trigonal Ti2ZrSe5Te (P3m1, trigonal), +1.5% biaxial strain in the (0001) plane; r²SCAN+rVV10; volume per atom 25 Å³/atom